According to rev-vdW-DF2, the reaction Ru3(CO)12(g) → 3 Ru(s) + 6 C(s) + 6 CO2(g) (remark: this method missed its lab check, putting depositions too far uphill) has an electronic energy of reaction of -5.62 eV, a reaction Gibbs energy at 200 °C with all gaseous species at partial pressures of 1 bar of -7.98 eV, a reaction Gibbs energy at 300 °C with all gaseous species at partial pressures of 1 bar of -8.47 eV and a reaction Gibbs energy at 400 °C with all gaseous species at partial pressures of 1 bar of -8.93 eV. At the rev-vdW-DF2 level, the reaction Ru(acac)2(CO)2(g) + 9 O2(g) → Ru(s) + 12 CO2(g) + 7 H2(g) (acac: acetylacetonate) (remark: this method missed its lab check, putting depositions too far uphill) shows an electronic energy of reaction of -34.27 eV, a reaction Gibbs energy at 200 °C with all gaseous species at partial pressures of 1 bar of -40.48 eV, a reaction Gibbs energy at 300 °C with all gaseous species at partial pressures of 1 bar of -41.54 eV and a reaction Gibbs energy at 400 °C with all gaseous species at partial pressures of 1 bar of -42.61 eV.